At the HSE06 level, the (001) TiNiSi-type TiPtGe surface (t$_{film}$ = 3.7 Å) (remark: doubtful) shows a work function of 3.95 eV. At the PBEsol level, the (100) WCo$_3$ surface (I4/mmm) (t$_{film}$ = 3.6 Å) shows a work function of 4.75 eV. According to HSE06, a (100) film of TlCu3Se2 (about 14 Å thick, with Te for the outermost Se) (remark: doubtful: this k-mesh is coarse for a metal) has a work function of 3.88 eV. According to LDA, the (100) TiNiGe$_2$ surface (P4/nmm) (t$_{film}$ = 7.4 Å) has a work function of 4.60 eV. According to r2SCAN, the (110) surface of Hf2RhAu3 (P4mm) (7.4 Å film) has a work function of 4.53 eV. At the HSE06 level, the (100) surface of TaAsTe (Immm) (3.6 Å film) shows a work function of 4.14 eV. According to PBEsol+D3, a nanosheet of SnGeSb$_4$Te$_8$ (Pm) (number of layers: 2) (remark: doubtful) has a work function of 5.18 eV. According to HSE06, the (100) ScGeSe surface (P4/nmm) (t$_{film}$ = 11.0 Å) has a work function of 4.32 eV. According to PBEsol, the (100) HfTi$_2$Al$_2$ surface (P4/mbm) (t$_{film}$ = 14.7 Å) has a work function of 3.93 eV. According to LDA, the (0001) Pd$_2$Sn$_3$ surface (P6$_3$/mmc) (t$_{film}$ = 13.0 Å) has a work function of 4.18 eV. According to PBEsol, the (110) CrCu$_8$ surface (I4/mmm) (t$_{film}$ = 10.8 Å) has a work function of 4.58 eV. According to PBEsol, the (110) NbRh surface (Pmma) (t$_{film}$ = 5.1 Å) has a work function of 4.19 eV. According to r2SCAN, the (110) BeCu surface (Pm$\bar{3}$m) (t$_{film}$ = 3.8 Å) has a work function of 4.92 eV. According to vdW-DF3-opt1, the (110) RuRhAlSi surface (F$\bar{4}$3m) (t$_{film}$ = 4.2 Å) has a work function of 5.03 eV. According to PBEsol, the (11$\bar{2}$0) TiTa$_2$NbMo$_4$ surface (R$\bar{3}$m) (t$_{film}$ = 9.0 Å) has a work function of 4.62 eV. At the r2SCAN level, a thin (101)-oriented layer of TaAu (film thickness ~8 Å, {221}-oriented with respect to the parent cubic axes, Pd in place of the outermost Au) shows a work function of 4.30 eV. At the HISS level, the (110) AuIn$_8$ surface (I4/mmm) (t$_{film}$ = 13.9 Å) shows a work function of 4.26 eV. At the r2SCAN+rVV10 level, the (100) surface of Sc2AlSi2 (P4/mbm) (16.4 Å film) shows a work function of 3.62 eV. According to r2SCAN+rVV10, the neutral point defect $\mathrm{v_{S}}$ (next to 2 Mo and 1 V) in a sheet of VMoNbS$_6$ (27 atoms per supercell) has a work function of 5.86 eV. According to r2SCAN, the (11$\bar{2}$0) YHf$_2$N$_3$ surface (P$\bar{3}$m1) (t$_{film}$ = 9.7 Å) has a work function of 3.06 eV. At the HSE06 level, the (101) surface of Ir5InGa4 (P4/mmm) (11.8 Å film) shows a work function of 4.07 eV. At the HSE12s level, the (100) LaPtPdAl$_2$ surface (P4/nmm) (t$_{film}$ = 6.5 Å) shows a work function of 3.76 eV. At the HSE06 level, the (110) Sc$_2$RuPd surface (P4/mmm) (t$_{film}$ = 9.1 Å) shows a work function of 3.93 eV. According to HSE06, the (010) FeTi$_2$Si$_2$ surface (C2/m) (t$_{film}$ = 7.5 Å) has a work function of 4.24 eV.